P-6m2 NbN(10-10) on P-4m2 InGaAs2(001) [zincblende (100)] | r²SCAN+rVV10 with HSE06 band edges (remark: this method failed a lab check: a barrier's change between two metals on one substrate) | electron injection barrier 0.72 eV | hole injection barrier -0.16 eV
crystalline Nb₃WC₄/a-HfO₂ | r²SCAN with HSE06 band edges (remark: a learned potential made the glass; doubtful) | hole injection barrier 3.797 eV
hexagonal Co (0001) deposited on orthorhombic AlTaO₄ (010) | r²SCAN+rVV10 with HSE06 band edges (remark: this method failed a lab check: a barrier's change between two metals on one substrate) | electron injection barrier 1.27 eV | hole injection barrier 3.71 eV
tetragonal AlInAs₂ (112) [zincblende (110)]/cubic Y₃Al₅O₁₂ (110) | r²SCAN+rVV10 | shortest film–substrate distance 1.79 angstrom
Ta₅Si₃–Si (100) interface, with interfacial S | r²SCAN with HSE06 band edges (remark: this method failed its lab check) | electron injection barrier 0.50 eV | hole injection barrier 0.62 eV
Pb (111) on a Nb₂O₅ (111) substrate | r²SCAN+rVV10 (remark: this method failed a lab check: a work of adhesion's change between two substrates) | work of separation W_sep 0.41 J m-2 | min(W_sep, 2γ_metal) 0.41 J m-2 | Young contact angle θY 97 degrees
MoIr–InAlAs₂ (110) interface | DFT-r2SCAN | specific interfacial energy 1.16 J m-2
crystalline V/a-HfO₂ | r²SCAN with HSE06 band edges (remark: a learned potential made the glass; doubtful) | hole injection barrier 4.306 eV
ferroelectric orthorhombic ZrO₂ (210)/rhombohedral LiCoO₂ (0001) | r²SCAN+rVV10 | work of separation W_sep 2.17 J m-2 | shortest film–substrate distance 1.80 angstrom | interfacial dipole 3.23 eV
P63/mmc Pt2Si3(0001) on P-3m1 HfSe2(0001) | r²SCAN+rVV10 (remark: this method failed a lab check: work of separation) | work of separation W_sep 1.20 J m-2
orthorhombic BaZnF₄ (010)/orthorhombic PdS₂ (001) heterointerface | r²SCAN+rVV10 with HSE06 band edges | valence band offset of BaZnF₄ with respect to PdS₂ -3.80 eV | conduction band offset of BaZnF₄ with respect to PdS₂ 2.46 eV
cubic VN (100)/bcc Cs (100) | r²SCAN+rVV10 | work of separation W_sep 0.53 J m-2 | shortest film–substrate distance 2.97 angstrom | contact potential difference 1.73 eV
Ge/AlAsSb (Sb fraction 0.125), (110) orientation, at the in-plane lattice constant of GaAs | HSE06 + spin-orbit coupling (remark: this method failed a lab check: barrier for electrons) | conduction band offset of AlAs₀.₈₇₅Sb₀.₁₂₅ with respect to Ge -0.064 eV
tetragonal ZrO₂ (100)/cubic SrMnO₃ (100) heterointerface | r²SCAN+rVV10 with HSE06 band edges | valence band offset of ZrO₂ with respect to SrMnO₃ -1.03 eV | conduction band offset of ZrO₂ with respect to SrMnO₃ 2.71 eV
tetragonal Cu₂CdSiTe₄ (001)/cubic ZnSe₂ (100) | r²SCAN+rVV10 | work of separation W_sep 0.58 J m-2 | shortest film–substrate distance 2.41 angstrom | interfacial dipole -0.13 eV
Zr₅Si₃–Si (111) interface, with interfacial Mg | DFT-r2SCAN | specific interfacial energy 0.80 J m-2
cubic CuI (110)/tetragonal InGaAs₂ (100) [zincblende (110)] heterointerface, coincidence cell 3 | r²SCAN+rVV10 (remark: this method missed its lab check) | valence band offset of CuI with respect to InGaAs₂ 0.91 eV | conduction band offset of CuI with respect to InGaAs₂ 2.21 eV
crystalline Mo₃Ni/a-Al₂O₃, interfacial oxygen 7 nm⁻² | DFT-r2SCAN (remark: a learned potential made the glass; this method failed its lab check) | effective work function 4.840 eV
I41/amd Mg2NF(001) on P-3m1 Nd2O2Se(0001) | r²SCAN+rVV10 with HSE06 band edges (remark: 4f levels left out) | valence band offset of Mg₂NF with respect to Nd₂O₂Se 0.03 eV | conduction band offset of Mg₂NF with respect to Nd₂O₂Se 0.72 eV
S substituting for Si at the C54-TiSi₂(010)/Si(001) interface, 1.35×10¹⁴ atoms/cm² | DFT-HSE06 (remark: an idealized interface; the same calculation in r2SCAN failed its lab check) | electron barrier height 0.30 eV | hole Schottky barrier height 0.85 eV
P63mc MoN(10-10) on P42/nmc ZrO2(001) | r²SCAN+rVV10 with HSE06 band edges (remark: this method failed a lab check: a barrier's change between two metals on one substrate) | electron injection barrier 1.38 eV | hole injection barrier 4.31 eV
tetragonal TiGa₃ (112)/tetragonal MoO₂ (100) | r²SCAN+rVV10 | work of separation W_sep 1.90 J m-2 | shortest film–substrate distance 1.83 angstrom | contact potential difference -2.11 eV
1L-BiOI supported on Ag (110) | r²SCAN+rVV10 with HSE06 band edges (remark: this method failed a lab check: a barrier's change between two contacts, against spectra) | hole injection barrier 2.694 eV
Pt (001) on an anatase-type TiO₂ (101) substrate | r²SCAN+rVV10 with HSE06 band edges | electron injection barrier 0.59 eV [experimental value: Pt on TiO2 (rutile): Schottky barrier for electrons = 0 eV (n-type, in hydrogen atmosphere)]